Calculated properties

RhAg$_8$ (I4/mmm, tetragonal), neutral Ag-site vacancy ($\mathrm{V_{Ag}}$) (next to 11 Ag and 1 Rh), Rh-rich limit, 27-atom supercell; DFT (r2SCAN); defect formation energy 1.12 eV
CoPtSi (F$\bar{4}$3m, cubic), neutral Si-on-Pt antisite defect ($\mathrm{Si_{Pt}}$), relative to the pure elements, supercell of 24 atoms; DFT (LDA); defect formation energy 1.25 eV
Zr$_3$N$_2$ (R3m, rhombohedral), neutral N-site vacancy ($\mathrm{V_{N}}$) (site 1 of 2), N-rich limit, 35-atom supercell; DFT (r2SCAN); defect formation energy 3.29 eV
ordered Ga$_{0.75}$Al$_{0.25}$As$_{0.25}$Sb$_{0.75}$ (P1, triclinic), neutral Sb-site vacancy ($\mathrm{V_{Sb}}$) (site 2 of 3), relative to the pure elements, supercell of 32 atoms; BEEF-vdW (remark: doubtful: it includes the strain energy of another functional's geometry); defect formation energy 2.17 eV
Zr$_3$IrN (Cmcm, orthorhombic), neutral Zr-site vacancy ($\mathrm{V_{Zr}}$) (15-fold site), relative to the pure elements, supercell of 30 atoms; r2SCAN+SOC (remark: doubtful: it includes the strain energy of another functional's geometry); defect formation energy 4.05 eV
BaPt4Al6 (P-6m2), neutral Al vacancy (11-fold site), 33-atom cell, from the pure elements; MS1 (remark: doubtful: it includes the strain energy of another functional's geometry); defect formation energy 2.81 eV
InGa$_5$AlAs$_7$ (R3m, rhombohedral), neutral Ga-site vacancy ($\mathrm{V_{Ga}}$) (site 2 of 5), relative to the pure elements, supercell of 42 atoms; GAM (remark: doubtful: it includes the strain energy of another functional's geometry); defect formation energy 2.78 eV
Y6RuRh5 (Cmmm), neutral Ru-on-Y antisite (next to 6 Rh and 2 Ru), 36-atom cell, from the pure elements; SevenNet-l3i5 (machine-learned potential); defect formation energy 2.65 eV
Sc$_4$As$_3$S (Cmmm, orthorhombic), neutral native As interstitial ($\mathrm{As_{i}}$), relative to the pure elements, supercell of 32 atoms; OFR2 (remark: doubtful: it includes the strain energy of another functional's geometry); defect formation energy 3.47 eV
Rh$_4$CuAl$_3$ (R$\bar{3}$m, rhombohedral), neutral Cu-site vacancy ($\mathrm{V_{Cu}}$), relative to the pure elements, supercell of 32 atoms; PET-OMat-S (machine-learned potential); defect formation energy 1.16 eV
Y6As2Sb3Bi (P-1), neutral Bi-on-Sb antisite (site 1 of 2), 36-atom cell, from the pure elements; r2SCAN+D3(BJ)+SOC (remark: doubtful: it includes the strain energy of another functional's geometry); defect formation energy 0.61 eV
NbRh$_5$Si (P4/mmm, tetragonal), neutral Rh-on-Si antisite defect ($\mathrm{Rh_{Si}}$), relative to the pure elements, supercell of 28 atoms; PET-OMat-S (machine-learned potential); defect formation energy 4.03 eV
LuSBr (Pmmn, orthorhombic), neutral H interstitial ($\mathrm{H_{i}}$), relative to the pure elements, supercell of 24 atoms; rVV10; defect formation energy 2.10 eV
MgZn$_5$S$_5$Se (P3m1, trigonal), neutral S-site vacancy ($\mathrm{V_{S}}$) (site 1 of 5), relative to the pure elements, supercell of 36 atoms; r2SCAN+D3(BJ)-ATM; defect formation energy 4.30 eV
TaW$_3$S$_4$Se$_4$ (Imm2, orthorhombic), neutral W-site vacancy ($\mathrm{V_{W}}$) (next to 4 S and 2 Se), relative to the pure elements, supercell of 24 atoms; rVV10; defect formation energy 3.66 eV
cubic Sc$_3$In, neutral Sc-site vacancy ($\mathrm{V_{Sc}}$), Sc-rich limit, 32-atom supercell; PET-OMat-S (machine-learned potential); defect formation energy 1.44 eV
PdNi$_2$Se$_2$ (C2/m, monoclinic), neutral Pd-site vacancy ($\mathrm{V_{Pd}}$) (site 1 of 3), relative to the pure elements, supercell of 40 atoms; DFT-PBEsol; defect formation energy 0.73 eV
Hf$_2$ZrCo$_9$ (C2/m, monoclinic), neutral Hf-site vacancy ($\mathrm{V_{Hf}}$), relative to the pure elements, supercell of 36 atoms; MACE-MPA-0 (machine-learned potential); defect formation energy 3.45 eV
InSeS (P2$_1$/c, monoclinic), neutral O interstitial ($\mathrm{O_{i}}$), relative to the pure elements, supercell of 24 atoms; r2SCAN+D3(BJ)-ATM; defect formation energy -0.70 eV
RbCuCl$_3$ (C2/c, monoclinic), neutral Rb-site vacancy ($\mathrm{V_{Rb}}$), relative to the pure elements, supercell of 40 atoms; r2SCAN+D3(BJ); defect formation energy 5.39 eV
YSc$_3$Zn$_8$ (P3m1, trigonal), neutral Y-on-Zn antisite defect ($\mathrm{Y_{Zn}}$) (site 4 of 4), relative to the pure elements, supercell of 36 atoms; DFT (LDA) (remark: doubtful: it includes the strain energy of another functional's geometry); defect formation energy 0.80 eV
Fe$_{14}$AlSi (P4/mmm, tetragonal), neutral Fe-site vacancy ($\mathrm{V_{Fe}}$) (site 5 of 5), relative to the pure elements, supercell of 32 atoms; DFT (r2SCAN); defect formation energy 1.88 eV
Cd4OF6 (P42/nmc), neutral Cd interstitial, 44-atom cell, from the pure elements; MS-B86bl (remark: doubtful: it includes the strain energy of another functional's geometry); defect formation energy 2.85 eV
MgTiNi (P4/nmm, tetragonal), neutral Mg-site vacancy ($\mathrm{V_{Mg}}$), relative to the pure elements, supercell of 24 atoms; PET-OMat-S (machine-learned potential); defect formation energy 1.59 eV